1. Ga4B9N9Se4 [R-3m]: r2SCAN+rVV10 net magnetic moment 0.00 μB per atom
2. TbCoH3 [Pm-3m]: PBE density 8.45 g/cm³, energy above competing phases 49 meV/atom, states at Fermi level 0.42 per eV per atom
3. PbSnMo2S6 [P2]: r2SCAN+rVV10 volume 21.3 Å³ per atom
4. MgZnTe2 [I-42d]: DD-RSH-CAM with spin-orbit coupling calculated excess of the least direct gap over the band gap by DD-RSH-CAM 0.00 eV